Calculated properties

cubic O$_3$Y$_2$ (Ia$\bar{3}$, No. 206), hafnium on the yttrium site adjacent to fluorine on the oxygen site, charge -2, spin 1, on the Y site with 6 O at a mean 2.28 Å, about C1 symmetry, nucleus: Y with 6 O at 2.23 to 2.39 Å, 3.8 Å from the atom with the most spin by PBEsol on HSE06 geometries (remark: hardly checked against measurements for such a metal; the orbital term is left out, and may be large; the isotropic part lacks core polarization) -> isotropic part of the ⁸⁹Y hyperfine tensor -11.5 MHz, ⁸⁹Y uniaxial hyperfine constant (A∥ − a$_{iso}$)/2 -1.35 MHz